| Formula | System | Method | Remark | Initial-state ⟨EB(defect) − EB(no defect)⟩ for the O 1s level of the same atoms [eV] |
|---|---|---|---|---|
| amorphous InGaZnO_x (In/Ga/Zn molar ratio 1/1/2) | 12 O atoms (those within 4 Å of the defect) at an O vacancy holding one H (charge -1; as H on metal; the missing O was bonded to 1 In, 1 Ga and 2 Zn; nearest metals In at 2.0 Å, Zn at 2.0 Å, Zn at 2.1 Å, Ga at 2.2 Å and Zn at 3.4 Å) | DFT (r2SCAN) | not checked against measurements; a learned potential made the glass; metals trap two of the electrons, and in HSE06 such forms are almost never as stable as charge +1; without the cell's charged background, about 0.2 eV higher per unit of positive charge | -0.15 |